| Crystal | Symmetry | Theory | Formation energy [eV per atom] |
|---|---|---|---|
| PbCdSSe | R3m | GGA-PBEsol | -0.40 |
| BaSr₂Pb₃O₉ | P4/mmm | SevenNet-l3i5 (machine-learned potential) | -1.63 |